Computed values

Nb3 Ru5 Ti2 in C2/m by optB88-vdW → density of states within about 0.2 eV of the Fermi level 0.716 states/eV per atom
MgPd7Sb2As2 in C2/m, neutral Pd vacancy (12-fold site), 48-atom cell by r2SCAN → mean outward shift of the defect site's first shell of neighbours -0.019 Å, largest shift of a host atom 0.025 Å
Ac1 Br1 F1 I1 in R3m, atomically thin sheet, 3 layers thick by rVV10 → electron effective mass 0.51 m_e
ordered LaNi2Ge0.5Si1.5 in P-4m2, neutral v_Ni (site 1 of 3), 30-atom supercell by AM05 → density of states within about 0.4 eV of the Fermi level 0.620 states/eV per atom
PtNi4 in I4/m, (110) surface, 8.0 Å film by PBEsol+DMFT → calculated band gap 0.00 eV
Mo2 S3 in P21/m by r2SCAN → calculated band gap 0.00 eV
As2 Te3 in P-1, Bi_Te (6-fold site), 1/21 substitution by r2SCAN+D3(BJ) → substitution energy 0.83 eV
MgCd2Se3 in P-3m1, (10-10) surface, 6.8 Å film by LDA → electron affinity 4.12 eV